According to PET-OMAD-S (machine-learned potential), InZr6Si (P-6m2) (remark: without LO-TO splitting) has a maximum zone-center phonon frequency (no LO-TO splitting) of 232 cm^-1.
According to GGA-PBEsol, AuCaP (I-4m2) (remark: without LO-TO splitting) has a maximum zone-center phonon frequency (no LO-TO splitting) of 361 cm^-1.
According to GGA-PBEsol, Hg5MgS6 (R32) (remark: doubtful: it relaxed to a cell whose proportions differ from the given one's by over 8%; without LO-TO splitting) has a maximum zone-center phonon frequency (no LO-TO splitting) of 341 cm^-1.
At the MACE-MPA-0 (machine-learned potential) level, In3WMn4 (P4/mmm) (remark: without LO-TO splitting) shows a maximum zone-center phonon frequency (no LO-TO splitting) of 213 cm^-1.
According to MACE-MPA-0 (machine-learned potential), Ce2CoGe (P21/m) (remark: without LO-TO splitting) has a maximum zone-center phonon frequency (no LO-TO splitting) of 162 cm^-1.
At the MACE-MPA-0 (machine-learned potential) level, Mn3TaZr2 (P4/mmm) (remark: without LO-TO splitting) shows a maximum zone-center phonon frequency (no LO-TO splitting) of 215 cm^-1.
According to MACE-MPA-0 (machine-learned potential), Ti3Rh5Al4 (Pmm2) (remark: without LO-TO splitting) has a maximum zone-center phonon frequency (no LO-TO splitting) of 344 cm^-1.
According to GGA-PBEsol, Cu2MgSiS2Se2 (C2) (remark: without LO-TO splitting) has a maximum zone-center phonon frequency (no LO-TO splitting) of 481 cm^-1.
At the PET-MAD-S 1.6 (machine-learned potential) level, Ba7Sb3N2 (I4/mmm) (remark: without LO-TO splitting) shows a maximum zone-center phonon frequency (no LO-TO splitting) of 231 cm^-1.
According to PET-MAD-S 1.6 (machine-learned potential), Cs4TlSb3 (Pmm2) (remark: without LO-TO splitting) has a maximum zone-center phonon frequency (no LO-TO splitting) of 159 cm^-1.
According to SevenNet-0 (machine-learned potential), YGaCl6 (R-3) (remark: without LO-TO splitting) has a maximum zone-center phonon frequency (no LO-TO splitting) of 300 cm^-1.
According to MACE-MPA-0 (machine-learned potential), Hf5C4N (Immm) (remark: without LO-TO splitting) has a maximum zone-center phonon frequency (no LO-TO splitting) of 639 cm^-1.
At the GGA-PBEsol level, FeLuSi (I4/mmm) (remark: without LO-TO splitting) shows a maximum zone-center phonon frequency (no LO-TO splitting) of 389 cm^-1.
At the MACE-MPA-0 (machine-learned potential) level, Al4BP5 (I-4m2) (remark: without LO-TO splitting) shows a maximum zone-center phonon frequency (no LO-TO splitting) of 472 cm^-1.
According to r²SCAN+D3(BJ), C4H3BrN2 (P21/c) (at 6 GPa) (remark: without LO-TO splitting) has a maximum zone-center phonon frequency (no LO-TO splitting) of 3242 cm^-1.
At the PET-MAD-S 1.6 (machine-learned potential) level, CsLiZrF6 (P312) (remark: without LO-TO splitting) shows a maximum zone-center phonon frequency (no LO-TO splitting) of 570 cm^-1.
According to MACE-MPA-0 (machine-learned potential), Hf5Ga4 (P63/mcm) (remark: without LO-TO splitting) has a maximum zone-center phonon frequency (no LO-TO splitting) of 207 cm^-1.
At the PET-MAD-S 1.6 (machine-learned potential) level, Al4Ag5 (P63/mcm) (remark: without LO-TO splitting) shows a maximum zone-center phonon frequency (no LO-TO splitting) of 301 cm^-1.
According to N12, zinc antimonate (P-31m) (remark: without LO-TO splitting) has a maximum zone-center phonon frequency (no LO-TO splitting) of 663 cm^-1.
According to GGA-PBEsol, MnCdS2 (R3m) (remark: not the ground state; without LO-TO splitting) has a maximum zone-center phonon frequency (no LO-TO splitting) of 305 cm^-1.
At the SevenNet-0+D3(BJ) (machine-learned potential) level, MgBa2Se2F2 (P-4m2) (remark: without LO-TO splitting) shows a maximum zone-center phonon frequency (no LO-TO splitting) of 310 cm^-1.
According to r²SCAN, Sn3Cu2AuPd6 (Pmmm) (-1.5% biaxial strain in the (010) plane) (remark: without LO-TO splitting) has a maximum zone-center phonon frequency (no LO-TO splitting) of 203 cm^-1.
According to PET-OMat-S (machine-learned potential), Pd6CoFe (P4/mmm) (remark: without LO-TO splitting) has a maximum zone-center phonon frequency (no LO-TO splitting) of 208 cm^-1.
At the EAM (force field) level, Au6PtAg (I4/mmm) (remark: without LO-TO splitting) shows a maximum zone-center phonon frequency (no LO-TO splitting) of 156 cm^-1.